DFT results

Calculations on a statistically disordered mixed crystal of AgAl0.875Ga0.125Se2 [I-42d] with DFT-r2SCAN yield a formation energy of -0.71 eV atom⁻¹. With DFT-r2SCAN, we obtain for the (100) surface plane of orthorhombic copper manganese arsenide [Pnma] (Mn termination above Cu) a m_loc of the uppermost Mn sites of 3.98 μ_B. Calculations on a neutral V_Al center in mullite-type Bi2Al4O9 (in the aluminum-rich limit, 4e position at fractional coordinates 0, 0, 0.26) with DFT-r2SCAN yield a formation energy of 12.76 eV. Calculations on the (001) surface plane of orthorhombic palladium monosilicide (Si termination above Pd) with DFT-r2SCAN yield a workfunction of 4.75 eV.